First-principles data

PBE run on (100) B1 La1 N1 Ni1 surface in P4/nmm, #129, 7.5 Å slab finished: mean distance to the nearest neighbour = 1.864 Å, distance between the film's outermost nuclei = 5.619 Å, shortest distance between two atoms = 1.386 Å
PBEsol run on (110) Co1 Ni1 Pt2 surface in Pmmm, #47, 8.6 Å slab finished: mean distance to the nearest neighbour = 2.557 Å, distance between the film's outermost nuclei = 6.444 Å, shortest distance between two atoms = 2.507 Å
r2SCAN run on In4GaSb5 in I-4m2, (100) surface, 4.6 Å film finished: mean distance to the nearest neighbour = 2.746 Å, distance between the film's outermost nuclei = 3.109 Å, shortest distance between two atoms = 2.611 Å
PBEsol run on (010) Hg2 S1 Te2 Zn1 surface in Imm2, #44, 4.4 Å slab finished: mean distance to the nearest neighbour = 2.529 Å, distance between the film's outermost nuclei = 4.107 Å, shortest distance between two atoms = 2.370 Å
PBE run on (10-10) wurtzite AlP surface, 16.8 Å slab finished: mean distance to the nearest neighbour = 2.356 Å, distance between the film's outermost nuclei = 15.01 Å, shortest distance between two atoms = 2.265 Å
PBE run on (11-20) C2 Pb1 Si1 surface in P3m1, #156, 3.4 Å slab finished: mean distance to the nearest neighbour = 1.874 Å, distance between the film's outermost nuclei = 1.734 Å, shortest distance between two atoms = 1.770 Å
PBE run on (001) Ge1 O4 Si1 surface in P21, #4, 7.1 Å slab finished: mean distance to the nearest neighbour = 1.649 Å, distance between the film's outermost nuclei = 6.798 Å, shortest distance between two atoms = 1.637 Å
r2SCAN+D3(BJ) run on ZrSn2S6 in C2/m, sheet, 1 layer finished: mean distance to the nearest neighbour = 2.561 Å, height between the outermost atoms = 2.950 Å, lattice constant a = 3.659 Å, lattice constant b = 19.13 Å
r2SCAN run on Ac in Fm-3m, (110) surface, 7.8 Å film finished: mean distance to the nearest neighbour = 3.884 Å, distance between the film's outermost nuclei = 5.930 Å, shortest distance between two atoms = 3.884 Å
PBEsol run on ZnTe in F-43m, (110) surface, 4.3 Å film finished: mean distance to the nearest neighbour = 2.560 Å, distance between the film's outermost nuclei = 2.634 Å, shortest distance between two atoms = 2.560 Å
PBE run on (010) Ge2 Sn1 Te3 surface in Cm, #8, 8.6 Å slab finished: mean distance to the nearest neighbour = 2.867 Å, distance between the film's outermost nuclei = 6.724 Å, shortest distance between two atoms = 2.783 Å
PBEsol run on ZnSnN2 in P3m1, (11-20) surface, 5.1 Å film finished: mean distance to the nearest neighbour = 1.967 Å, distance between the film's outermost nuclei = 3.382 Å, shortest distance between two atoms = 1.930 Å
PBEsol run on (11-20) F2 Na1 Tl1 surface in R-3m, #166, 5.2 Å slab finished: mean distance to the nearest neighbour = 2.361 Å, distance between the film's outermost nuclei = 3.771 Å, shortest distance between two atoms = 2.243 Å
PBEsol run on (11-20) Cr1 Ni3 surface in P-6m2, #187, 7.4 Å slab (remark: doubtful) finished: mean distance to the nearest neighbour = 2.380 Å, distance between the film's outermost nuclei = 6.308 Å, shortest distance between two atoms = 2.341 Å
PBE run on (10-11) trigonal GeSb2Te4 surface, 3.7 Å slab finished: mean distance to the nearest neighbour = 2.917 Å, distance between the film's outermost nuclei = 3.915 Å, shortest distance between two atoms = 2.878 Å
r2SCAN+D3(BJ) run on S1 Se3 Sn2 in Cm, #8, sheet, 3-layer finished: mean distance to the nearest neighbour = 2.649 Å, height between the outermost atoms = 15.55 Å, mean spacing of the layers = 6.181 Å
PBEsol run on Pt2Si in I4/mmm, (100) surface, 7.9 Å film finished: mean distance to the nearest neighbour = 2.431 Å, distance between the film's outermost nuclei = 5.980 Å, shortest distance between two atoms = 2.409 Å
PBEsol run on (11-20) C2 Ti1 W1 surface in R-3m, #166, 4.6 Å slab finished: mean distance to the nearest neighbour = 2.079 Å, distance between the film's outermost nuclei = 3.111 Å, shortest distance between two atoms = 2.035 Å
PBE run on Nb2CN in Imm2, (100) surface, 9.0 Å film finished: mean distance to the nearest neighbour = 2.152 Å, distance between the film's outermost nuclei = 7.306 Å, shortest distance between two atoms = 2.021 Å
PBEsol run on Cu3 Si1, (100) film, ca. 7 Å thick, outermost copper exchanged for silver finished: mean distance to the nearest neighbour = 2.482 Å, height between the outermost atoms = 6.454 Å, distance from a replaced site to the nearest atom of the rest of the film = 2.467 Å
PBEsol run on (110) Cu1 Pt2 Zn1 surface in Fm-3m, #225, 8.5 Å slab finished: mean distance to the nearest neighbour = 2.581 Å, distance between the film's outermost nuclei = 6.664 Å, shortest distance between two atoms = 2.565 Å
PBEsol run on (001) Ag2 Ba1 Se4 Ti1 surface in I222, #23, 4.2 Å slab finished: mean distance to the nearest neighbour = 2.546 Å, distance between the film's outermost nuclei = 2.742 Å, shortest distance between two atoms = 2.425 Å
r2SCAN run on B2 YIr in Pm-3m, (110) surface, 19.1 Å film finished: mean distance to the nearest neighbour = 2.917 Å, distance between the film's outermost nuclei = 17.05 Å, shortest distance between two atoms = 2.812 Å
PBEsol run on B3BiAsSb in P3m1, (11-20) surface, 3.7 Å film finished: mean distance to the nearest neighbour = 2.094 Å, distance between the film's outermost nuclei = 2.613 Å, shortest distance between two atoms = 1.958 Å
PBE+D3(BJ) run on As2 Te3 in C2/m, #12, sheet, 1L nanosheet finished: mean distance to the nearest neighbour = 2.733 Å, height between the outermost atoms = 6.116 Å, lattice constant a = 4.001 Å, lattice constant b = 9.893 Å
PBEsol run on (11-20) Al1 As4 In2 Sc1 surface in P3m1, #156, 10.6 Å slab finished: mean distance to the nearest neighbour = 2.543 Å, distance between the film's outermost nuclei = 9.071 Å, shortest distance between two atoms = 2.404 Å
PBEsol run on (110) Al1 N2 Sc1 surface in P4/mmm, #123, 4.3 Å slab finished: mean distance to the nearest neighbour = 2.043 Å, distance between the film's outermost nuclei = 2.258 Å, shortest distance between two atoms = 1.939 Å
PBE+D3(BJ) run on TaSn2S5Se in Cm, sheet, 1 layer finished: mean distance to the nearest neighbour = 2.495 Å, height between the outermost atoms = 3.049 Å, lattice constant a = 6.419 Å, lattice constant b = 11.05 Å
PBEsol run on (100) Mn1 Rb1 Te2 surface in I-4m2, #119, 8.6 Å slab finished: mean distance to the nearest neighbour = 2.862 Å, distance between the film's outermost nuclei = 7.353 Å, shortest distance between two atoms = 2.482 Å
PBE run on Ge1 Pt2 Si1, (100) film, thickness ≈ 8 Å, indexed as {110} in the underlying tetragonal cell, Sn substituted for the outermost Ge finished: mean distance to the nearest neighbour = 2.491 Å, height between the outermost atoms = 6.565 Å, distance from a replaced site to the nearest atom of the rest of the film = 2.619 Å
PBE+D3(BJ) run on CuSnO2 in P4mm, sheet, 2 layers finished: mean distance to the nearest neighbour = 2.027 Å, height between the outermost atoms = 5.872 Å, mean spacing of the layers = 4.326 Å
PBE run on Al1 Cu1, (110) film, ca. 10 Å thick, outermost aluminum exchanged for bismuth finished: mean distance to the nearest neighbour = 2.591 Å, height between the outermost atoms = 9.308 Å, distance from a replaced site to the nearest atom of the rest of the film = 2.787 Å